| Formula | Symmetry | Functional | Result |
|---|---|---|---|
| triclinic Fe8O9 | P-1 | r²SCAN+U | Λ_50 (r2SCAN+U phonon BTE, 300 K) 30.2 nm; 4ph share of the scattering rate of heat-carrying phonons (r2SCAN+U, 300 K) 5 % |
| orthorhombic Ni5O8 | Imm2 | r²SCAN+U | Λ_50 (r2SCAN+U phonon BTE, 300 K) 45.9 nm; four-phonon contribution to the total scattering rate of heat-carrying phonons at room temperature (BTE, r2SCAN+U) 3.0 % |
| monoclinic Cu13Mg6Co3RhSb3O26 | C2 | r²SCAN+U | Λ_50 (r2SCAN+U phonon BTE, 300 K) 153.8 nm; r2SCAN+U BTE mean phonon thermal conductivity at room temperature neglecting phonon-isotope scattering 18.97 W m-1 K-1; four-phonon contribution to the total scattering rate of heat-carrying phonons at room temperature (BTE, r2SCAN+U) 10.6 %; fraction of bulk lattice thermal conductivity retained at a grain size of 50 nm (300 K, r2SCAN+U) 37 % |
| CuBe2CoO4 | I-4 | r²SCAN+U | Λ_50 (r2SCAN+U phonon BTE, 300 K) 78.4 nm; four-phonon contribution to the total scattering rate of heat-carrying phonons at room temperature (BTE, r2SCAN+U) 8.6 % |